Computed values

According to r2SCAN, Mg2SnGeAs4 in I-4 (on the lattice of Cd2SnGeAs4) (remark: without LO-TO splitting) has a highest Γ-point phonon frequency of 287 cm⁻¹.

According to PBEsol, discandium trisulfide in #148 (at 1 GPa) has a frequency of the lowest Γ-point optical mode (negative values denote imaginary frequencies) of 123.9 cm⁻¹, a mean electronic dielectric constant ε∞ of 8.365, a directionally averaged long-wavelength refractive index of 2.892 and a Δn (ne − no) of -0.128.

According to PBEsol, Se2 Sr3 Te1 in #164 has a volume of 31.7 Å³ per atom.

At the PET-OMat-S (machine-learned potential) level, HfZrMn4 in F-43m (+1% uniaxial strain along [110], other dimensions held) (remark: without LO-TO splitting) shows a highest Γ-point phonon frequency of 306 cm⁻¹.